| Crystal | Space group | Functional | Remark | Result |
|---|---|---|---|---|
| Fe2Ti2O7 | Cc | r²SCAN+U | - | maximum on-site magnetic moment 3.95 μB; saturation magnetic polarisation J$_{s}$ 0.00 T; magnetic energy difference ΔE = E$_{other}$ − E$_{FM}$ (lowest-energy other order) -122 meV per magnetic atom |
| IrO$_{2}$(NO$_{2}$)(NO$_{3}$) | P312, trigonal | r²SCAN+rVV10 | the magnetic order is undecided | maximum on-site magnetic moment 0.21 μB; saturation magnetic polarisation J$_{s}$ 0.05 T; unsigned degree of spin polarisation at E$_{F}$ 0.00 %; magnetic energy difference ΔE = E$_{other}$ − E$_{FM}$ (lowest-energy other order) 0.0 meV per magnetic atom |
| BiNbSbSe6 | P1 | r²SCAN+rVV10 | - | maximum on-site magnetic moment 0.26 μB; saturation magnetic polarisation J$_{s}$ 0.00 T; unsigned degree of spin polarisation at E$_{F}$ 0.00 %; magnetic energy difference ΔE = E$_{other}$ − E$_{FM}$ (lowest-energy other order) -9 meV per magnetic atom |
| manganese rhodium antimonide Mn$_{7}$Rh$_{8}$Sb | Pm$\bar{3}$m, cubic | r²SCAN+rVV10 | - | maximum on-site magnetic moment 3.85 μB; saturation magnetic polarisation J$_{s}$ 1.60 T; unsigned degree of spin polarisation at E$_{F}$ 58 %; magnetic energy difference ΔE = E$_{other}$ − E$_{FM}$ (lowest-energy other order) 42 meV per magnetic atom |
| GeIr$_{2}$O$_{5}$ | P$\bar{1}$, triclinic | r²SCAN | - | maximum on-site magnetic moment 0.29 μB; saturation magnetic polarisation J$_{s}$ 0.00 T; unsigned degree of spin polarisation at E$_{F}$ 0.00 %; magnetic energy difference ΔE = E$_{other}$ − E$_{FM}$ (lowest-energy other order) -12 meV per magnetic atom |
| iron titanium oxide Fe$_{3}$TiO$_{6}$ | Cm, monoclinic | r²SCAN+U | the magnetic order is undecided | maximum on-site magnetic moment 3.79 μB; saturation magnetic polarisation J$_{s}$ 0.07 T; magnetic energy difference ΔE = E$_{other}$ − E$_{FM}$ (lowest-energy other order) -184 meV per magnetic atom |
| strontium cobalt niobium nitride Sr$_{3}$CoNbN$_{4}$ | C2/c, monoclinic | r²SCAN | the magnetic order is undecided | maximum on-site magnetic moment 1.59 μB; saturation magnetic polarisation J$_{s}$ 0.14 T; unsigned degree of spin polarisation at E$_{F}$ 100 %; magnetic energy difference ΔE = E$_{other}$ − E$_{FM}$ (lowest-energy other order) 0.0 meV per magnetic atom |
| ruthenium vanadium oxide RuV$_{2}$O$_{6}$ | P2$_{1}$/c, monoclinic | r²SCAN+U | the magnetic order is undecided | maximum on-site magnetic moment 0.93 μB; saturation magnetic polarisation J$_{s}$ 0.26 T; magnetic energy difference ΔE = E$_{other}$ − E$_{FM}$ (lowest-energy other order) -46 meV per magnetic atom |
| copper iron oxide Cu$_{3}$Fe$_{2}$O$_{6}$ | Im$\bar{3}$m, cubic | r²SCAN+U | - | maximum on-site magnetic moment 4.02 μB; saturation magnetic polarisation J$_{s}$ 0.00 T; magnetic energy difference ΔE = E$_{other}$ − E$_{FM}$ (lowest-energy other order) -51 meV per magnetic atom |
| Hf8CoPd9Sn8 | F-43m | r²SCAN | the magnetic order is undecided | maximum on-site magnetic moment 1.77 μB; saturation magnetic polarisation J$_{s}$ 0.00 T; unsigned degree of spin polarisation at E$_{F}$ 0.00 %; magnetic energy difference ΔE = E$_{other}$ − E$_{FM}$ (lowest-energy other order) -3 meV per magnetic atom |
| Sr$_{2}$Fe$_{2}$AsO$_{3}$ | P4/nmm, tetragonal | r²SCAN | - | maximum on-site magnetic moment 3.62 μB; saturation magnetic polarisation J$_{s}$ 0.00 T; magnetic energy difference ΔE = E$_{other}$ − E$_{FM}$ (lowest-energy other order) -259.3 meV per magnetic atom |
| zinc cobalt telluride Zn$_{3}$CoTe$_{4}$ | P$\bar{4}$m2, tetragonal | r²SCAN+rVV10 | - | maximum on-site magnetic moment 2.24 μB; saturation magnetic polarisation J$_{s}$ 0.00 T; magnetic energy difference ΔE = E$_{other}$ − E$_{FM}$ (lowest-energy other order) -140 meV per magnetic atom |